* CH3CH2CH2CH2/RuAl(110) with mixed Al/Ru termination: rev-vdW-DF2 minimum bond length from adsorbed-species carbon to surface ruthenium 2.22 Å, minimum bond length from adsorbed-species carbon to surface aluminum 2.41 Å, minimum bond length from adsorbed-species hydrogen to surface ruthenium 1.79 Å, longest C–H bond in the adsorbed species 1.23 Å, longest C-C bond length in the adsorbate 1.53 Å